DFT results

Q: What does hybrid DFT (HSE06) give for TaZrMo₂P₄ (space group Pmm2) (remark: without LO-TO splitting)?
A: The top optical phonon is 438 cm⁻¹.

Q: What does DFT (r2SCAN) give for FrAu₂CuTe₂ (space group C2/m)?
A: The mean electron mass is 0.25 electron masses.

Q: What does PET-MAD-S 1.6 (machine-learned potential) give for CaAu₅ (space group F4̄3m)?
A: The volume is 19.9 Å³ per atom.

Q: What does DFT (LDA) give for CsRbP₂F₈ (space group C2)?
A: The volume is 17.7 Å³ per atom.

Task: estimate the DD-r²SCANH result for Ga₂Al₂In₃P₇ (space group Imm2).
Answer: calculated band gap 2.41 eV

Task: estimate the HISS result for IrNiCuAl (space group F4̄3m) (remark: without LO-TO splitting).
Answer: top optical phonon 325 cm⁻¹

Task: estimate the DFT (LDA) result for Ca3ZnO4 (space group I4/mmm) (remark: doubtful: it includes the strain energy of another functional's geometry).
Answer: energy of formation -2.86 eV per atom

Task: estimate the PET-OMat-S (machine-learned potential) result for CaPd₂AsP₃ (space group Imm2) (+1.2% equibiaxial strain in (001)) (remark: without LO-TO splitting).
Answer: top optical phonon 443 cm⁻¹

Task: estimate the TPSS result for Ru₂SiGe₃ (space group P3m1).
Answer: density of states within about 0.2 eV of the Fermi level 0.520 states/eV per atom

Task: estimate the hybrid DFT (HSE06) result for MgLaScCd (space group F4̄3m) (uniaxial [100] strain of +2%).
Answer: calculated band gap 0.00 eV

Task: estimate the DD-r²SCANH+SOC result for Ti2ZrNi4Sb4 (space group I-42m) (+4.5% shear strain between [100] and [001]).
Answer: calculated smallest direct gap 1.251 eV

Task: estimate the hybrid DFT (HSE06) result for Mo3Pt (space group P2/m) (remark: without LO-TO splitting).
Answer: top optical phonon 238 cm⁻¹

Task: estimate the r²SCAN+D4 result for Cs₃Tl₂InO₆ (space group C2/m).
Answer: highest zone-centre vibration of the computed cell 443.5 cm⁻¹ and energy of mixing from CsTlO2 and CsInO2 in the R-3m structure 0.286 meV/atom

Q: What does DFT-PBEsol give for SrZn3Al (space group I4mm)?
A: The volume is 20.0 Å³ per atom.

Q: What does PET-OMat-S (machine-learned potential) give for BaGa (space group R3̄m) (uniaxial [112̄0] strain of -1.5%)?
A: The lowest optical phonon at the zone centre (negative if imaginary) is 38.04 cm⁻¹.

Task: estimate the r²SCAN+D3(BJ)+SOC result for Na2Ga2SeTe3 (space group C2).
Answer: hole mass (harmonic mean over directions) 0.410 m_e

Q: What does DFT (r2SCAN) give for CsAgF₆ (space group R3̄m) (under 1.5 GPa)?
A: The lattice constant a is 7.793 Å, the lattice constant c is 7.721 Å, the density is 4.352 g/cm³, the mean distance to the nearest neighbour is 2.024 Å and the mean distance from the Cs site to its 12 nearest neighbours is 3.061 Å.

Task: estimate the optB88-vdW result for CaPbTi₂O₆ (space group Pmm2) (remark: doubtful: it includes the strain energy of another functional's geometry).
Answer: energy of formation -3.10 eV per atom

Q: What does DFT (r2SCAN) give for Al₃GaN₂As₂ (space group Amm2)?
A: The volume is 15.8 Å³ per atom.

Task: estimate the hybrid DFT (HSE06) result for orthorhombic nickel germanide (space group Pnma) (-1% equibiaxial strain in (001)).
Answer: density of states within about 0.2 eV of the Fermi level 0.195 states/eV per atom, energy relative to the unstrained cell 2.375 meV/atom and mean in-plane stress, positive in tension -2.837 GPa

Q: What does DFT-PBEsol give for AlIn3P3As (space group Pm)?
A: The volume is 24.7 Å³ per atom.

Q: What does DFT (r2SCAN) give for PtRh₂Cd (space group Cmmm)?
A: The density is 13.97 g/cm³, the mean distance to the nearest neighbour is 2.775 Å, the lattice constant a is 5.646 Å, the lattice constant b is 7.772 Å, the lattice constant c is 2.780 Å and the mean distance from the Cd site to its 12 nearest neighbours is 2.784 Å.

Q: What does DFT (LDA) give for Al₂HF₅ (space group C2) (remark: doubtful: it includes the strain energy of another functional's geometry)?
A: The energy of mixing from AlH3 and AlF3 in the R-3c structure is 22.66 meV/atom.

Q: What does DFT-PBEsol give for KRb₃Ge₂As₄ (space group Cm)?
A: The bulk modulus is 20 GPa.

Task: estimate the DFT-PBEsol result for MgMnCr4Se8 (space group F-43m).
Answer: lowest optical phonon at the zone centre (negative if imaginary) 83.56 cm⁻¹

Task: estimate the r²SCAN+SOC result for Nb4CN (space group I-4m2).
Answer: calculated band gap 0.00 eV

Q: What does optB86b-vdW give for SrSn₂N₂ (space group R3̄m)?
A: The mean electron mass is 0.15 electron masses.

Task: estimate the r²SCAN+D3(BJ)+SOC result for CdZnSeTe (space group P3m1) (under biaxial strain of -4.5% in the (0001) plane, other dimensions fixed).
Answer: energy relative to the unstrained cell 44.47 meV/atom and mean in-plane stress, positive in tension -6.184 GPa

Q: What does PBE0 give for SnSiO₄ (space group I4̄)?
A: The calculated band gap is 5.98 eV.

Q: What does DFT (r2SCAN) give for BaLa3Pd (space group I4mm)?
A: The energy of formation is -0.15 eV per atom.

Task: estimate the optB88-vdW result for NbZrC (space group P3m1).
Answer: density of states within about 0.2 eV of the Fermi level 0.973 states/eV per atom and mean Fermi velocity 2.806 10⁵ m/s

Task: estimate the DFT (LDA) result for PdIn (space group Pm3̄m) (-1% equibiaxial strain in (111)).
Answer: lowest optical phonon at the zone centre (negative if imaginary) 141.3 cm⁻¹